Calculations on a free-standing (011) film of 7 cation layers cut from monoclinic (P21/c) ZrO2 (bare) with r²SCAN+rVV10 (remark: not checked against measurements) yield an interplanar spacing of cation planes 1 and 2, indexed from the surface with the higher vacuum energy level of 2.043 Å, an interplanar spacing of cation planes 2 and 3, indexed from the surface with the higher vacuum energy level of 1.570 Å, an interplanar spacing of cation planes 3 and 4, indexed from the surface with the higher vacuum energy level of 2.159 Å, an interplanar spacing of cation planes 4 and 5, indexed from the surface with the higher vacuum energy level of 1.515 Å, an interplanar spacing of cation planes 5 and 6, indexed from the surface with the higher vacuum energy level of 2.271 Å and an interplanar spacing of cation planes 6 and 7, indexed from the surface with the higher vacuum energy level of 1.289 Å.